First-principles data

Compound  Space group  System  Method  Surface formation energy [J/m^2]
(010)-oriented Cu₃Pt surface  C2/m  5.4 Å film  MEAM (force field)  1.69